First-principles data

tetragonal ordered Ba0.8Ca0.2Zn in P4/mmm / DFT-r2SCAN / unscreened Drude plasma frequency ħω_p: 4.10 eV / lowest unscreened intraband plasma energy over electric-field directions: 3.28 eV / lowest plasmon energy: 8.69 eV / localized surface plasmon resonance quality factor −ε1/ε2 at 633 nm: 0.42 / αs (opaque sample): 34 % / VLT (10 nm film): 37 %